| formula | case | theory | remark | result |
|---|---|---|---|---|
| the 180° domain wall on (010) in polar orthorhombic (Pca21) HfO2 | with the tetragonal pattern reversed and the polar layers shifted by half a cell, strained across the polar axis by 0% along a and -3% along b | r²SCAN | not checked against measurements | wall energy 460.2 mJ/m²; barrier for the whole wall to move one step (with oxygen staying in its cation tetrahedron) 370.5 mJ/m²; change in polarization across the wall (with oxygen staying in its cation tetrahedron) 114.9 μC/cm² |
| 180° (010) wall between ferroelectric domains of Pca21 orthorhombic ZrO2 | with the tetragonal pattern reversed and the polar layers in register, which is locally Pbca, at -1% biaxial strain across the polar axis | LDA on r2SCAN+rVV10 geometries | not checked against measurements | wall energy -40.8 mJ/m²; barrier for the whole wall to move one step (with oxygen staying in its cation tetrahedron) 400.2 mJ/m² |
| 180° domain wall on the (31-40) plane in wurtzite AlN | an IDB* with a kink every 3½ cells, whose step moves those kinks, at -1% biaxial strain across the polar axis | GGA-PBEsol | not checked against measurements | wall energy 296 mJ/m²; barrier for the whole wall to move one step 150.2 mJ/m²; change in polarization across the wall 277.3 μC/cm² |
| 180° (010) wall between ferroelectric domains of Pca21 orthorhombic Hf0.5Zr0.5O2 | with the tetragonal pattern reversed and the polar layers shifted by half a cell, cations ordered in planes that alternate along c, at -1% biaxial strain across the polar axis | LDA on r2SCAN+rVV10 geometries | not checked against measurements | wall energy 262 mJ/m²; barrier for the whole wall to move one step (with oxygen staying in its cation tetrahedron) 447.3 mJ/m² |